Crystal  Symmetry  Method  Remark  Formation energy [eV per atom]
AgAlSiTe<sub>4</sub>  I-4  DFT (PBEsol)  -  -0.19
Sc<sub>2</sub>SnN  R-3m  RPA@r2SCAN  -  -1.33
MgYAu<sub>4</sub>  F-43m  r2SCAN+rVV10  -  -0.51
Ti<sub>3</sub>Pt  Pm-3n  r2SCAN meta-GGA  -  -0.70
BaIn<sub>2</sub>  Imma  AM05  -  -0.51
LiAgGa<sub>2</sub>Se<sub>4</sub>  I-4  r2SCAN meta-GGA  -  -0.80
YInSc2B2N6  Cm  HSE06 hybrid DFT  -  -0.92
W<sub>2</sub>CuCS<sub>2</sub>  P3m1  PET-OMAD-S (machine-learned potential)  -  -0.23
TaIr<sub>2</sub>Ga  P4/mmm  DFT (PBEsol)  -  -0.59
Ca<sub>2</sub>OS  R-3m  PBEsol+D3(BJ)  doubtful: it includes the strain energy of another functional's geometry  -2.64
Ca<sub>5</sub>Bi<sub>2</sub>O<sub>2</sub>  P4/mmm  MS1  -  -1.82
Sr2Ge4Sb3As  Cm  DFT-LDA  doubtful: it includes the strain energy of another functional's geometry  -0.33
Ba<sub>2</sub>AlVO<sub>6</sub>  Fm-3m  AM05  -  -2.96
CsNaTeBr<sub>4</sub>Cl<sub>2</sub>  C2  HSE06 hybrid DFT  -  -1.16
Lu3C2  P-3m1  r2SCAN+SOC  -  -0.56
Ga<sub>2</sub>B<sub>4</sub>As<sub>3</sub>Sb<sub>3</sub>  P3m1  r2SCAN+D3(BJ)  doubtful: it includes the strain energy of another functional's geometry  0.07
Ni2Ag3  R-3m  r2SCAN meta-GGA  -  0.28
ordered AlP<sub>0.4</sub>As<sub>0.4</sub>Sb<sub>0.2</sub>  R3m  PBEsol+SOC  doubtful: it includes the strain energy of another functional's geometry  -0.38
LiTiRuSb  F-43m  PET-OMat-S+D3(BJ) (machine-learned potential)  -  -0.64
Ti<sub>2</sub>TaMo<sub>3</sub>  Cmmm  revTPSS  doubtful: it includes the strain energy of another functional's geometry  -0.08
V2ZrS5Te  P3m1  r2SCAN+D3(BJ)  -  -1.12
Ca2ZnTe3  P6322  PET-OMat-S (machine-learned potential)  -  -1.05
MgYScPt<sub>2</sub>  I-4m2  revTPSS  doubtful: it includes the strain energy of another functional's geometry  -0.84
CaPdGeSi<sub>2</sub>  I4mm  AM05  doubtful: it includes the strain energy of another functional's geometry  -0.55